Calculations on a neutral vacancy on the Cu sublattice (site 1 of 4) in tetragonal Ga2ZnCu9 in P4/mmm (supercell of 48 atoms) with HSE06 yield a N(E) within ~0.4 eV of E_F of 0.216 states/eV per atom. With LDA, we obtain for orthorhombic PtIr2 in Cmcm a N(E) within ~0.2 eV of E_F of 1.187 states/eV per atom. With HSE06, we obtain for a neutral Sn-on-Si antisite (next to 1 Ge, 2 Si and 1 Sn) in monoclinic ordered Si0.5Ge0.4Sn0.1 in C2 (relative to the pure elements, supercell of 40 atoms) (remark: doubtful: it includes the strain energy of another functional's geometry) a defect formation energy of 0.38 eV. Calculations on Cl substituting for I in RbH2SeI in Pmma (25% Cl) with r2SCAN yield a calculated widest gap in the density of states around E_F of 3.979 eV and a calculated electronic gap between occupied and empty levels of 3.979 eV. With r2SCAN, we obtain for Co substituting for Fe in FeGe2 in I4/mcm (1 in 8) a substitutional energy of -0.02 eV. Calculations on a (11-20)-oriented slab of CrFrSe2 (slab thickness of about 8 Å, surface indexed in the ordered cell) with PBEsol yield a CBM depth below vacuum of 2.83 eV. Calculations on CrTi2Te4 in C2/m with PBEsol yield a N(E) within ~0.2 eV of E_F of 0.698 states/eV per atom, a spin polarization around the Fermi energy of 18.23 % and a largest single-site spin moment (m_max) of 2.988 μ_B. With PBEsol, we obtain for cubic PdPtMgGe(110) in F-43m (t_film = 6.6 Å) a vacuum work function of 4.46 eV.